Simulation summary

1. BiMnVO5 in P-1, transition: Néel: HSE06 fit to orders (remark: from a doubtful fit) T_N^MF (HSE06, energy mapping) 15 K, θ$_{CW}$ (HSE06, fit to magnetic configurations) -6 K, magnon band width W$_{mag}$ (HSE06 fit to spin configurations) 2 meV, spin-wave speed c from a spin model fitted to HSE06 energies of magnetic orderings 0.8 km s⁻¹